First-principles data

| crystal | symmetry | method | result | measured |
|---|---|---|---|---|
| Al6PN5 | P31m | PBEsol | mass per unit volume 3.104 g/cm3; average nearest-neighbour interatomic distance 1.931 Å; a-axis lattice constant 5.605 Å; c-axis length 5.170 Å; average bond length from N to its 4 closest atoms 1.917 Å; average bond length from P to its 4 closest atoms 2.299 Å | - |
| Pt2In3 | P-3m1 | PBEsol | mass per unit volume 12.31 g/cm3; average nearest-neighbour interatomic distance 2.726 Å; a-axis lattice constant 4.541 Å; c-axis length 5.546 Å; mean distance between the In site and its first-shell neighbors 2.959 Å | a = 4.53, c = 5.51 Å (D5_13) |
| CsCl-type RuZr | - | PBEsol | mass per unit volume 9.449 g/cm3; average nearest-neighbour interatomic distance 2.800 Å; a-axis lattice constant 3.233 Å; ⟨d⟩ from the Zr site to its 8 NNs 2.800 Å | a = 3.25 Å (CsCl type) |
| BaSr3N2Br2 | Pm | PBEsol | mass per unit volume 4.886 g/cm3; average nearest-neighbour interatomic distance 2.771 Å; a-axis lattice constant 6.830 Å; b lattice parameter 3.933 Å; c-axis length 7.780 Å; ∠(a, c) of the conventional cell 107.0 ° | - |
| tetragonal NiRu | No. 123 | PBEsol | mass per unit volume 11.13 g/cm3; average nearest-neighbour interatomic distance 2.564 Å; a-axis lattice constant 2.565 Å; c-axis length 3.624 Å; ⟨d⟩ from the Ru site to its 12 NNs 2.564 Å | - |
| YAlN2 | P4/nmm | r²SCAN | mass per unit volume 4.981 g/cm3; average nearest-neighbour interatomic distance 1.985 Å; a-axis lattice constant 3.325 Å; c-axis length 8.678 Å; ⟨d⟩ from the Y site to its 6 NNs 2.366 Å | - |
| alpha-quartz SiO2 | P3121 | PBEsol | mass per unit volume 2.588 g/cm3; average nearest-neighbour interatomic distance 1.630 Å; a-axis lattice constant 4.950 Å; c-axis length 5.451 Å; minimum distance from Si to any other atom 1.630 Å | density = 2.65 g/cm³ (β-quartz (low-temperature form, trigonal), 293 K), a = 4.913, c = 5.405 Å (quartz, 298 K) |
| antifluorite sodium monoxide | - | PBEsol | mass per unit volume 2.422 g/cm3; average nearest-neighbour interatomic distance 2.399 Å; a-axis lattice constant 5.540 Å; ⟨d⟩ from the O site to its 8 NNs 2.399 Å | density = 2.36 g/cm³, a = 5.55 Å (fluorite, X-ray diffraction) |
| rock-salt hafnium monoboride | No. 225 | PBEsol | mass per unit volume 11.40 g/cm3; average nearest-neighbour interatomic distance 2.398 Å; a-axis lattice constant 4.795 Å; ⟨d⟩ from the B site to its 6 NNs 2.398 Å | density = 12.8 g/cm³ (cubic B1, theoretical, from lattice), a = 4.62 Å (NaCl type (B1), phase has wide homogeneity range, X-ray diffraction) |
| cubic CsF4K3 | No. 221 | PBEsol | mass per unit volume 3.191 g/cm3; average nearest-neighbour interatomic distance 2.768 Å; a-axis lattice constant 5.537 Å; average bond length from Cs to its 6 closest atoms 2.768 Å; average bond length from K to its 6 closest atoms 2.768 Å | - |
| trigonal CuAl2 (copper dialuminide) | No. 164 | PBEsol | mass per unit volume 4.536 g/cm3; average nearest-neighbour interatomic distance 2.547 Å; a-axis lattice constant 2.832 Å; c-axis length 6.193 Å; ⟨d⟩ from the Cu site to its 6 NNs 2.547 Å | CuAl2 (θ, I4/mcm): density = 4.36 g/cm³ |
| tetragonal AlAs3In2 | No. 119 | PBEsol | mass per unit volume 5.064 g/cm3; average nearest-neighbour interatomic distance 2.553 Å; a-axis lattice constant 4.209 Å; c-axis length 17.82 Å; ⟨d⟩ from the As site to its 4 NNs 2.577 Å | - |